DFT results

Task: estimate the DFT-PBE result for ordered CdS0.75Se0.25 (space group P3m1).
Answer: lowest ω_opt(Γ) (< 0 if imaginary) 30.79 cm^-1

Task: estimate the DFT (LDA) result for a 2D sheet of ZrSSe (remark: doubtful).
Answer: electron affinity (EA) 5.2 eV

Q: What does DFT-PBEsol give for a 2D sheet of ZrSnSe4?
A: The electronic density of states near the Fermi level (within about 0.2 eV) is 0.200 states/eV per atom.

Q: What does optB88-vdW give for AlB2-type NbB2 (-2.4% biaxial strain in the (0001) plane)?
A: The volume per atom is 9 Å^3/atom.